Calculated properties

formula	space group	theory	result
BiSbSTe2	R3m	DFT-LDA	elastic stiffness coefficient c33 61.57 GPa; elastic stiffness coefficient c44 40.39 GPa
hexagonal GaIn2O6Sc	P-6m2	GGA-PBE	elastic stiffness coefficient c33 241.6 GPa; elastic stiffness coefficient c44 71.90 GPa; Poisson's ratio νH in the Hill approximation 0.322; longitudinal sound velocity vl (polycrystalline) 6.486 km s⁻¹; polycrystalline transverse sound velocity 3.324 km s⁻¹; Debye temperature ΘD from the average sound velocity 475.9 K